At the r²SCAN+rVV10 level, AgAlS2(110)/ZnSiAs2(110), lattice match 2 shows a work of separation W_sep of 0.76 J m⁻², a shortest cross-interface distance d_min of 2.21 angstrom and a potential energy step across the interfacial dipole layer of 0.20 eV.

At the r²SCAN+rVV10 level, F-43m AgI(110) on I-42d ZnSnSb2(110) (remark: not checked against measurements) shows a valence band offset E_v(film) − E_v(substrate) of -0.91 eV and a conduction band offset E_c(film) − E_c(substrate) of 0.58 eV.

At the r²SCAN+rVV10 level, NiAl(110) on RuO2(110) (rutile structure) (remark: this method failed its lab check) shows an ideal work of separation of 2.65 J m⁻², a metal–substrate work of adhesion W_a (not exceeding 2σ_metal) of 2.65 J m⁻² and a Young–Dupré contact angle of 71 degrees.

According to r²SCAN+rVV10, I4/mmm Bi2O2Te(112) on Cmce Ba2PdF6(111) has an ideal work of separation of 0.66 J m⁻², a shortest film–substrate distance of 2.25 angstrom and a dipole potential step across the interface of 2.00 eV.

According to r²SCAN+rVV10, YNi2(110)/ZnSe(110) (remark: this method failed a lab check: work of separation) has an ideal work of separation of 2.07 J m⁻².

According to r²SCAN+rVV10 with HSE06 band edges, Pmn21 Cu2HgSiS4(110) on Pna21 ZnGeN2(100) has a valence band offset E_v(film) − E_v(substrate) of 1.10 eV and a conduction band offset E_c(film) − E_c(substrate) of -0.53 eV.

At the r²SCAN+rVV10 level, SrCaSi(100)/ScN(100) shows an ideal work of separation of 0.65 J m⁻², a shortest film–substrate distance of 2.58 angstrom and a dipole potential step across the interface of -0.87 eV.

According to r²SCAN with HSE06 band edges, largely disordered ReZr on top of HfO2, interfacial oxygen 4.5 nm⁻² (remark: a learned potential made the glass; doubtful) has a p-type SBH of 4.169 eV.

According to r²SCAN+rVV10, P63/mmc Ti3SiC2(10-12) on I4/mmm Ba2ZrO4(001) has a shortest film–substrate distance of 1.88 angstrom and a dipole potential step across the interface of 2.42 eV.

At the DFT (r2SCAN) level, Nb3In on AlN(10-10) shows an interfacial energy γ of 2.10 J m⁻².

According to r²SCAN+rVV10, GeS(001)/HfO2(010) (Pbca) has an ideal work of separation of 0.51 J m⁻², a shortest film–substrate distance of 2.16 angstrom and a dipole potential step across the interface of -0.27 eV.

At the HSE06+SOC level, the InGaP (In content 37.5%)–In0.125Ga0.875As0.4375P0.5625 heterointerface (substrate: In0.375Ga0.625P(001)) shows a conduction band offset E_c(second layer) − E_c(first layer) of -0.042 eV, a valence band offset E_v(first layer) − E_v(second layer) of -0.239 eV, a calculated E_g(first layer) of 2.057 eV and a calculated E_g(second layer) of 1.777 eV.

According to r²SCAN+rVV10 with HSE06 band edges, F-43m InAs(100) on I-42d CuAlTe2(001), fit 2 (remark: not checked against measurements) has a valence band offset E_v(film) − E_v(substrate) of -0.25 eV and a conduction band offset E_c(film) − E_c(substrate) of -2.07 eV.

At the r²SCAN+rVV10 level, Ru(10-10)/CdZnTe2(100) [zincblende (110)] shows a shortest film–substrate distance of 2.54 angstrom and a dipole potential step across the interface of 0.01 eV.

At the HSE06+SOC level, Si/Si0.84375Ge0.15625 on Si0.75Ge0.25(110) shows a conduction band offset E_c(second layer) − E_c(first layer) of 0.085 eV, a valence band offset E_v(first layer) − E_v(second layer) of -0.085 eV, a calculated E_g(first layer) of 1.052 eV and a calculated E_g(second layer) of 1.053 eV.

At the r²SCAN+rVV10 with HSE06 band edges level, P-1 HfZrO4(101) [baddeleyite (-101)] on P-3m1 CaMg2As2(10-11) shows a valence band offset E_v(film) − E_v(substrate) of -3.32 eV and a conduction band offset E_c(film) − E_c(substrate) of 0.20 eV.